Simulation summary

1. Nb6PtAl (space group Pm-3), Ge substituting for Al, 1 in 4: PBEsol+DMFT largest lasting moment of a d shell in the paramagnet 0.179 μB, largest instantaneous moment of a d shell 1.744 μB
2. Ag3SF2(010) slab (space group Immm), 9.8 Å thick film: r2SCAN meta-GGA work function 5.3 eV